First-principles data

r²SCAN+rVV10//rev-vdW-DF2 predicts that atomic H adsorbed on Al-terminated θ-CuAl2(001) precovered with 3.8 (Cp) per nm² (lateral cell area: 1.83 nm²) (remark: the same calculation in rev-vdW-DF2 missed its lab check on clean surfaces; the surface itself rearranges; the search may have missed a lower arrangement of the layer; the clean surface's cell may differ in width) has a ΔE_ads relative to the clean surface (positive = weaker adsorption) of -0.13 eV.
binary-encounter-Bethe (BEB) theory on G0W0 levels//ωB97X-D3(BJ) predicts that gaseous SnCl4(PMe3) (name: tetrachloro(trimethylphosphine)tin) (remark: this method missed its lab check) has a peak electron-impact total ionization cross section (TICS) of 30.6 Å².